First-principles data

Compound & Space group & System & Theory & Result \\
\hline
Y$_2$NiIr$_3$Ga$_4$ & No. 115 & 193Ir Mössbauer resonance & r2SCAN meta-GGA & site-averaged isomer shift δ$_{IS}$ (rel. to Ir metal) 0.89 mm/s \\
Cu(O$_2$)F & No. 31 & - & r2SCAN meta-GGA & net spin moment 0.00 μB per atom \\
C$_{15}$H$_{11}$NO$_3$ & No. 2 & - & r2SCAN+rVV10 & principal component of the electric field gradient at the nitrogen site -7.53 ×10²¹ V/m²; EFG asymmetry parameter η at the N site 0.10; magnitude of C$_Q$(N) 3.72 MHz; highest pure quadrupole resonance frequency of nitrogen 2.89 MHz \\
NbMnP & No. 62 & - & r2SCAN meta-GGA & plasma frequency ω$_p$ 3.00 eV; root-mean-square Fermi velocity 3.03 ×10⁵ m/s; figure of merit ρ$_{0λ}$ 17.9 ×10⁻¹⁶ Ω m²; lowest plasma frequency ω$_p$ 2.81 eV; maximum Drude plasma frequency 3.22 eV; ρλ product along the best axis 15.3 ×10⁻¹⁶ Ω m² \\
C$_{12}$H$_{18}$ClNO$_2$ & No. 4 & - & r2SCAN meta-GGA & bandgap (r2SCAN, SOC not included) 4.43 eV \\
Fr$_3$NaBr$_4$ & No. 65 & - & r2SCAN+rVV10 & number of 4p electrons per bromine atom in filled states 5.8; band center ε_4p − E$_{VBM}$ of occupied Br states -0.55 eV \\
C$_9$H$_7$ClO$_2$ & No. 14 & - & r2SCAN+rVV10 shifted to the HSE06 gap & photon energy hν at the 1 per micron onset of direct absorption 5.81 eV; calculated onset energy in excess of the band gap E$_g$ 0.04 eV; photon energy hν at the 10 per micron onset of direct absorption 6.06 eV; α$_{direct}$ at λ = 589 nm 0.00 per μm; photovoltaic efficiency limit of a 0.5 μm film from direct optical transitions 0.0 % \\
LiAl(SO$_4$)$_2$ & No. 12 & - & r2SCAN shifted to the HSE06 gap & refractive index extrapolated to infinite wavelength 1.60; electronic dielectric constant 2.57; 589 nm refractive index 1.61; long-wavelength Δn 0.020; birefringence at a wavelength of 589 nm 0.020; Abbe value 92 \\